DFT results

1. O-covered Hf(0001) under a strain of +3%: the mean of r²SCAN and BEEF-vdW (remark: may be unconverged) work function change at 1/4 ML -0.30 eV